{"formula": "SrBiInCl6", "sg": "P-31c", "xc": "r2SCAN+rVV10", "principal component of the electric field gradient at the strontium site [×10²¹ V/m²]": 2.31, "asymmetry parameter of the electric field gradient at Sr": 0.00, "size of the Sr NMR quadrupolar coupling C_Q [MHz]": 17.0, "highest NQR transition frequency for Sr [MHz]": 2.84, "principal component of the electric field gradient at the bismuth site [×10²¹ V/m²]": 3.04, "asymmetry parameter of the electric field gradient at Bi": 0.00}
{"formula": "NaEuAlH₆", "sg": "F4̄3m", "xc": "r²SCAN", "principal component of the electric field gradient at the sodium site [×10²¹ V/m²]": 0.00, "principal component of the electric field gradient at the europium site [×10²¹ V/m²]": 0.00, "principal component of the electric field gradient at the aluminum site [×10²¹ V/m²]": 0.00, "principal component of the electric field gradient at the hydrogen site [×10²¹ V/m²]": 0.45, "asymmetry parameter of the electric field gradient at H": 0.44, "size of the H NMR quadrupolar coupling C_Q [MHz]": 0.031}
{"formula": "Au₂InSn₃", "sg": "Ibam", "xc": "r²SCAN", "principal component of the electric field gradient at the indium site [×10²¹ V/m²]": -25.8, "asymmetry parameter of the electric field gradient at In": 0.27, "size of the In NMR quadrupolar coupling C_Q [MHz]": 482, "highest NQR transition frequency for In [MHz]": 79.8}
{"formula": "KTl₂AuO₂", "sg": "Pnnm", "xc": "r2SCAN+rVV10", "principal component of the electric field gradient at the oxygen site [×10²¹ V/m²]": 8.23, "asymmetry parameter of the electric field gradient at O": 0.24, "size of the O NMR quadrupolar coupling C_Q [MHz]": 5.10, "highest NQR transition frequency for O [MHz]": 1.51}
{"formula": "Ca₂CuO₂F₂", "sg": "I4/mmm", "xc": "r2SCAN+U", "principal component of the electric field gradient at the calcium site [×10²¹ V/m²]": -0.52, "asymmetry parameter of the electric field gradient at Ca": 0.00, "size of the Ca NMR quadrupolar coupling C_Q [MHz]": 0.517, "highest NQR transition frequency for Ca [MHz]": 0.111, "principal component of the electric field gradient at the copper site [×10²¹ V/m²]": -2.91, "asymmetry parameter of the electric field gradient at Cu": 0.00}
{"formula": "SrAl₂Si₂O₈", "sg": "P3̄c1", "xc": "r²SCAN", "principal component of the electric field gradient at the strontium site [×10²¹ V/m²]": -0.71, "asymmetry parameter of the electric field gradient at Sr": 0.00, "size of the Sr NMR quadrupolar coupling C_Q [MHz]": 5.23, "highest NQR transition frequency for Sr [MHz]": 0.872, "principal component of the electric field gradient at the aluminum site [×10²¹ V/m²]": -0.95, "asymmetry parameter of the electric field gradient at Al": 0.00}
{"formula": "ZrNbCo", "sg": "Fddd", "xc": "r²SCAN", "principal component of the electric field gradient at the zirconium site [×10²¹ V/m²]": -12.1, "asymmetry parameter of the electric field gradient at Zr": 0.59, "size of the Zr NMR quadrupolar coupling C_Q [MHz]": 51.3, "highest NQR transition frequency for Zr [MHz]": 14.5, "principal component of the electric field gradient at the niobium site [×10²¹ V/m²]": 2.87, "asymmetry parameter of the electric field gradient at Nb": 0.76}
{"formula": "Sn₄SeS₃", "sg": "Pmn2₁", "xc": "r2SCAN+rVV10", "principal component of the electric field gradient at the selenium site [×10²¹ V/m²]": 3.85, "asymmetry parameter of the electric field gradient at Se": 0.04}
{"formula": "C₁₄H₁₄Sn", "sg": "P1̄", "xc": "r2SCAN+rVV10", "principal component of the electric field gradient at the tin site [×10²¹ V/m²]": 7.90, "asymmetry parameter of the electric field gradient at Sn": 0.51}
{"formula": "Y4AsP2S", "sg": "P2/m", "xc": "r²SCAN", "principal component of the electric field gradient at the arsenic site [×10²¹ V/m²]": 1.14, "asymmetry parameter of the electric field gradient at As": 0.06, "size of the As NMR quadrupolar coupling C_Q [MHz]": 8.59, "highest NQR transition frequency for As [MHz]": 4.30, "principal component of the electric field gradient at the sulfur site [×10²¹ V/m²]": -0.69, "asymmetry parameter of the electric field gradient at S": 0.81}
{"formula": "AgScSnTe3", "sg": "Cmcm", "xc": "r2SCAN+rVV10", "principal component of the electric field gradient at the silver site [×10²¹ V/m²]": 2.86, "asymmetry parameter of the electric field gradient at Ag": 0.48, "principal component of the electric field gradient at the scandium site [×10²¹ V/m²]": 1.47, "asymmetry parameter of the electric field gradient at Sc": 0.82, "size of the Sc NMR quadrupolar coupling C_Q [MHz]": 7.83, "highest NQR transition frequency for Sc [MHz]": 1.56}
{"formula": "Ce₂O₂IBr", "sg": "P4mm", "xc": "r2SCAN+U", "principal component of the electric field gradient at the oxygen site [×10²¹ V/m²]": -0.68, "asymmetry parameter of the electric field gradient at O": 0.04, "size of the O NMR quadrupolar coupling C_Q [MHz]": 0.423, "highest NQR transition frequency for O [MHz]": 0.127, "principal component of the electric field gradient at the iodine site [×10²¹ V/m²]": 1.58, "asymmetry parameter of the electric field gradient at I": 0.52}